First-principles data

Crystal & Functional & Remark & Result & lab value \\
\hline
orthorhombic Fe$_3$C(010)/tetragonal GeO$_2$(101) interface & r2SCAN+rVV10 with HSE06 band edges & this method failed a lab check: a barrier's change between two metals on one substrate & Φ$_{Bn}$ 0.48 eV; Φ$_{Bp}$ 3.27 eV & - \\
film of Tl on AlGaSb$_2$(001) & r2SCAN with HSE06 band edges & this method failed a lab check: a barrier's change between two contacts on one III–V crystal; this method failed a lab check: a barrier's change between two nitrides or other such compounds on Si or Ge & Φ$_{Bn}$ 0.65 eV; Φ$_{Bp}$ 0.19 eV & - \\
Pm-3n W(100) on Fm-3m TbN(100) & r2SCAN+rVV10 with HSE06 band edges & this method failed a lab check: a barrier's change between two metals on one substrate; 4f levels left out & Φ$_{Bn}$ -0.32 eV; Φ$_{Bp}$ 1.05 eV & - \\
film of V$_3$Sb on c-BN(110) & r2SCAN with HSE06 band edges & this method failed its lab check & Φ$_{Bn}$ 3.30 eV; Φ$_{Bp}$ 2.48 eV & - \\
PdGa on Ga2AsP(110) & r2SCAN with HSE06 band edges & this method failed its lab check & Φ$_{Bn}$ 1.25 eV; Φ$_{Bp}$ 0.56 eV & - \\
film of Zr$_3$Ga$_2$ on N-terminated diamond(001) & r2SCAN with HSE06 band edges & this method failed its lab check & Φ$_{Bn}$ 3.71 eV; Φ$_{Bp}$ 1.58 eV & - \\
film of Be on Si(001) & r2SCAN with HSE06 band edges & - & Φ$_{Bn}$ 0.56 eV; Φ$_{Bp}$ 0.56 eV & Be on Si: Schottky barrier for electrons = 0.75 eV (lightly doped n-type, diode saturation current), Schottky barrier for holes = 0.56 eV (p-type) \\
cubic V$_3$Sb(110)/cubic SiGe(110) interface & r2SCAN+rVV10 with HSE06 band edges & this method failed a lab check: a barrier's change between two metals on one substrate & Φ$_{Bn}$ 0.84 eV; Φ$_{Bp}$ 0.17 eV & - \\
P21/c MoO2(10-1) on Cm ScAl3N4(010) [wurtzite (11-20)] & r2SCAN+rVV10 with HSE06 band edges & this method failed a lab check: a barrier's change between two metals on one substrate & Φ$_{Bn}$ 3.10 eV; Φ$_{Bp}$ 1.94 eV & - \\
film of AuIn$_2$ on β-Ga$_2$O$_3$(001) & r2SCAN with HSE06 band edges & this method failed its lab check & Φ$_{Bn}$ 1.05 eV; Φ$_{Bp}$ 3.14 eV & - \\
film of Pd$_3$P on β-Ga$_2$O$_3$(100) & r2SCAN with HSE06 band edges & this method failed its lab check & Φ$_{Bn}$ 0.92 eV; Φ$_{Bp}$ 3.27 eV & - \\
film of RuB$_2$ on CdS(10-10) & r2SCAN with HSE06 band edges & this method failed its lab check & Φ$_{Bn}$ 0.17 eV; Φ$_{Bp}$ 1.99 eV & - \\
film of YSb on CdSe(0001) & r2SCAN with HSE06 band edges & this method failed a lab check: a barrier's change between two contacts on one III–V crystal; this method failed a lab check: a barrier's change between two nitrides or other such compounds on Si or Ge & Φ$_{Bn}$ -0.20 eV; Φ$_{Bp}$ 1.62 eV & - \\
cubic Mo$_3$Ge(100)/cubic MgSe(100) interface & r2SCAN+rVV10 with HSE06 band edges & this method failed a lab check: a barrier's change between two metals on one substrate & Φ$_{Bn}$ 0.51 eV; Φ$_{Bp}$ 2.03 eV & - \\
film of MoP on AlN(000-1) & r2SCAN with HSE06 band edges & this method failed its lab check & Φ$_{Bn}$ -0.44 eV; Φ$_{Bp}$ 6.04 eV & - \\
a-Sc$_2$O$_3$/Si interface & r2SCAN with hybrid band edges & a learned potential made the glass; this method failed its lab check & conduction band discontinuity (Sc$_2$O$_3$ relative to Si) 1.386 eV; valence band discontinuity (barrier for holes) 3.274 eV & - \\